First-principles data

| crystal | symmetry | functional | remark | E_mix (ref. In2PAs and Al2PAs, both P-4m2) [meV atom⁻¹] |
|---|---|---|---|---|
| InAlPAs | I212121 | LAK | doubtful: it includes the strain energy of another functional's geometry | 4.479 |
| InAl3P2As2 | Fmm2 | AM05 | doubtful: it includes the strain energy of another functional's geometry | 3.501 |